[r2SCAN-D4//PBE0-D3(BJ)] gaseous ReI3: energy of the broken-symmetry triplet relative to the quintet = 48.1 kJ/mol, energy of the broken-symmetry singlet relative to the quintet = 60.2 kJ/mol
[ωB97M-V//PBE0-D3(BJ)] gaseous RuI2 (remark: spin-orbit coupling is treated only roughly): energy of the broken-symmetry triplet relative to the quintet = 78.9 kJ/mol